DFT results

Q: What does r2SCAN give for Nb2Ni12P7 (P-6)?
A: The mean Bader charge (Nb) is 1.36 e, the mean Bader charge (Ni) is 0.14 e and the mean Bader charge (P) is -0.63 e.

Q: What does r2SCAN give for 119Sn Mössbauer spectroscopy of Ni3FeSn2P6O24 (R3)?
A: The mean isomer shift against CaSnO3 or SnO2 is -0.02 mm/s.

Task: estimate the r2SCAN result for Mg3KRb2H9 (R-3m).
Answer: volume 14.8 Å³/atom

Q: What does r2SCAN give for In4Sr3 (Immm)?
A: The formation energy is -0.56 eV/atom.

Q: What does r2SCAN+rVV10 give for SnS (P3m1)?
A: The electron density of states mass is 0.63 m_e, the effective density of conduction states at 300 K is 1.3e+19 per cm³, the distance to the next conduction band is 4.28 eV, the hole mass is 0.49 m_e, the hole density of states mass is 1.3 m_e and the effective density of valence states at 300 K is 3.5e+19 per cm³.
Measurements on SnS (orthorhombic, Pnma) find a hole mass of 0.95 m_e (density-of-states).

Q: What does r2SCAN give for Ti2NiS4 (Cm)?
A: The sunlight absorbed by an opaque piece is 57 %, the daylight through a 10 nm film is 36 %, the width of hyperbolic range is 0.00 eV and the mean interband ε2 from 800 to 2500 nm is 19.

Q: What does r2SCAN+rVV10 shifted to the HSE06 gap give for La3AlS6 (Cmc21)?
A: The refractive index at 589 nm (along a) is 2.48, the refractive index at 589 nm (along b) is 2.44 and the refractive index at 589 nm (along c) is 2.49.

Q: What does r2SCAN give for EuNiAl4Si2 (P4/mmm)?
A: The quadrupole coupling size (Ni) is 2.92 MHz, the highest NQR line (Ni) is 1.46 MHz, the field gradient Vzz (Al) is 2.45 ×10²¹ V/m², the field gradient's asymmetry (Al) is 0.67, the quadrupole coupling size (Al) is 8.68 MHz and the highest NQR line (Al) is 2.42 MHz.

Task: estimate the r2SCAN result for CsK2RhO4 (I-42m).
Answer: electrons per atom (filled shells, O 2p) 5.0 and band centre from the valence band top (filled shells, O 2p) -3.42 eV

Task: estimate the r2SCAN result for Ni6MgAs3P (P-6m2).
Answer: absorption of a small sphere in water (400 to 700 nm) 18 μm²/μm³ and absorption of a small sphere in water (700 to 1350 nm) 6.8 μm²/μm³

Q: What does r2SCAN+U+rVV10 shifted to the HSE06 gap give for TlAgMnCl6 (P312)?
A: The theoretical onset above band gap is 0.49 eV, the onset of direct absorption at 10 per μm is 1.83 eV, the direct absorption at 589 nm is 25 per μm and the efficiency of an ideal solar cell 0.5 μm thick by direct absorption is 19.2 %.

Task: estimate the r2SCAN result for BiSc2Se (R3m).
Answer: states at the Fermi level 0.59 per eV per atom